When Al(Zr)-Ga(Zr) in monoclinic ZrO2 [P21/c, #14] (charge -1, spin 1/2, about C1 symmetry, nucleus: Zr with 7 O at 2.05 to 2.35 Å, 4.89 Å from the atom with the most spin) is calculated with r2SCAN on HSE06 geometries (remark: this charge is never the stable one; the isotropic part lacks core polarization; in a test radical the isotropic part was over 25% off the all-electron value), the axial ⁹¹Zr hyperfine coupling b (A∥ = a + 2b) is -0.44 MHz.